Calculated properties

Calculations on a B$_{\mathrm{O}}$ center in cassiterite (SnO$_{2}$) with DFT-HSE06 yield a highest stable charge of 5 e and a lowest stable charge of 0.00 e.

With r2SCAN+rVV10//rev-vdW-DF2, we obtain for the reaction Co(iPr-amd)* → Co(CH3CH(CH2)NC(CH3)NCH(CH3)CH3)* + H* on Al/Co-terminated CoAl(110) (iPr-amd: N,N'-diisopropylacetamidinate) (remark: the same calculation in rev-vdW-DF2 missed its lab check; the energy of spin polarization is rev-vdW-DF2's; the program warned about an electronic state; the slab's lower magnetic state isn't used) an activation barrier from the adsorbed reactant of 0.76 eV.